{"formula": "Pd₅Ag₃Sn₂", "sg": "I4/m", "xc": "r2SCAN meta-GGA", "net spin moment [μB per atom]": 0.00}
{"formula": "MgTe", "sg": "P4₂/mnm", "xc": "r2SCAN meta-GGA", "net spin moment [μB per atom]": 0.00}
{"formula": "post-perovskite MgGeO3", "sg": "Cmcm", "xc": "PBE0", "net spin moment [μB per atom]": 0.00}
{"formula": "RbPaO₃", "sg": "Pm3̄m", "xc": "r2SCAN meta-GGA", "net spin moment [μB per atom]": 0.00}